{"compound": "chalcopyrite cadmium silicon diphosphide", "system": "Ta at the Cd position, sublattice concentration 1/10", "method": "TM", "total magnetization of the cell [Bohr magnetons]": 0.997, "maximum spin magnetic moment on a single atom [Bohr magnetons]": 0.498}
{"compound": "trigonal GaSc2F9", "space_group": "P-3m1", "method": "DFT (r2SCAN)", "E_form [eV/atom]": -3.81}
{"compound": "CaIrO3", "space_group": "P6322", "system": "Pt substituting for Ir, 1 in 6", "method": "MS0", "remark": "doubtful: it includes the strain energy of another functional's geometry", "ΔE_sub [eV]": 0.07}
{"compound": "trigonal SnNbZrS6", "space_group": "P3m1", "method": "r2SCAN+D3(BJ)", "lattice parameter a [angstrom]": 3.571, "cell parameter along the c axis [angstrom]": 17.59}
{"compound": "orthorhombic Mn3Mo2CrFe6", "space_group": "Immm", "method": "DFT-PBEsol", "enthalpy of mixing ΔH_mix from the Fm-3m end members Fe2CrMn and Fe2MoMn [meV atom⁻¹]": 7.271, "νH": 0.332, "polycrystalline longitudinal elastic wave velocity vl [km/s]": 6.493, "shear sound speed (polycrystalline) [km/s]": 3.258, "θD from the mean sound velocity [K]": 481.1}
{"compound": "tetragonal PtRh2MgB", "space_group": "P4/mmm", "system": "neutral vacant Rh site, calculated in a cell of 30 atoms", "method": "r2SCAN+D3(BJ)", "density of electronic states g(E) within roughly 0.4 eV on either side of the Fermi level [states/eV per atom]": 0.571}
{"compound": "ScPdAg", "space_group": "Cmcm", "method": "MS-B86bl", "density of electronic states g(E) within roughly 0.4 eV on either side of the Fermi level [states/eV per atom]": 0.454}
{"compound": "ZnSbI", "space_group": "P21/m", "method": "PBE0", "calculated energy band gap [eV]": 1.74}
{"compound": "tetragonal AuIrHf4", "space_group": "P4/mmm", "method": "hybrid DFT (HSE06)", "calculated energy band gap [eV]": 0.00}
{"compound": "tetragonal RuYSb2", "space_group": "P4/nmm", "system": "(100) facet, t_film = 13.0 Å", "method": "SOGGA", "remark": "doubtful: it includes the strain energy of another functional's geometry", "surface energy per unit area [J/m2]": 1.33}
{"compound": "trigonal HgSb2", "space_group": "P-3m1", "system": "Bi at the Sb position, x_Bi = 5.56%", "method": "DFT (r2SCAN)", "lattice parameter a [angstrom]": 4.258, "cell parameter along the c axis [angstrom]": 5.737, "mean dopant–neighbour distance over the 6 closest atoms [angstrom]": 3.122, "volume change per atom [%]": 0.539}
{"compound": "monoclinic ReWS4", "space_group": "Cm", "method": "DFT (LDA)", "density of electronic states g(E) within roughly 0.2 eV on either side of the Fermi level [states/eV per atom]": 0.466}